When TiTa3C2P2 (space group P3m1) is calculated with r2SCAN meta-GGA, the formation enthalpy is -0.98 eV/atom.
When In6P3AsSb2 (space group No. 156) is calculated with r2SCAN+rVV10 (remark: doubtful: it includes the strain energy of another functional's geometry), the formation enthalpy is -0.25 eV/atom.
When MgScNO (space group No. 123) (pressure: 3 GPa) is calculated with r2SCANh, the calculated E_g (direct) is 1.945 eV.
When Li2PbSSe2 (space group No. 36) is calculated with PBEsol+D3, the volume per atom is 24.2 A^3/atom.
We ran DFT-LDA on SnPb5S6 (space group P-31m) and found that its volume per atom is 24.7 A^3/atom.
When W2CuGa (space group No. 47) is calculated with PET-MAD-S 1.6 (machine-learned potential) (remark: without LO-TO splitting), the highest Γ-point phonon frequency is 232 cm-1.
When Ba3CaMg2 (space group No. 123) is calculated with r2SCAN meta-GGA, the volume per atom is 46.3 A^3/atom.
We ran DFT (PBEsol) on La4Mg3Ga (space group No. 166) and found that its elastic tensor component C33 is 92.10 GPa, its elastic tensor component C44 is 19.52 GPa, its VRH Poisson's ratio is 0.262, its aggregate compressional wave velocity V_P is 3.739 km/s, its S-wave velocity of the polycrystalline material is 2.123 km/s and its Debye temperature from elastic constants is 230.2 K.
We ran DFT (PBEsol) on RbBrF (space group No. 139) and found that its volume per atom is 26.2 A^3/atom.
We ran PET-OMat-S (machine-learned potential) on AgYPd2 (space group No. 123) and found that its volume per atom is 18.9 A^3/atom.
When Cd3Zn2S3Se2 (space group No. 160) is calculated with WC, the calculated E_g (direct) is 0.950 eV.
We ran optPBE-vdW on SnTe (space group No. 166) (+1.5% biaxial strain parallel to (0001), zero out-of-plane strain) and found that its wavenumber of the lowest-lying optical phonon at the Brillouin zone centre (negative if imaginary) is 39.64 cm-1.
When TaNi2Si2 (space group No. 139) is calculated with r2SCAN meta-GGA, the ρ is 9.308 g/cc, the average nearest-neighbor distance is 2.338 angstrom, the lattice parameter a is 3.574 angstrom, the c-axis length is 9.905 angstrom and the average distance from the Ta site to its 16 nearest neighbors is 2.914 angstrom.
We ran HSE06 hybrid DFT on BaAg2SiSe3S (space group Cm) and found that its highest Γ-point phonon frequency of the simulation cell is 505.3 cm-1 and its ΔE_mix vs. I-42m BaAg2SiSe4 and I-42m BaAg2SiS4 is 3.637 meV/atom.
When InBN2 (space group P-4m2) is calculated with MS2, the volume per atom is 9.9 A^3/atom.
When Rb3Al2GaBi3H3 (space group R3) (+3% uniaxial strain along [1-100], other dimensions held) is calculated with HSE06 hybrid DFT, the calculated E_g is 0.64 eV.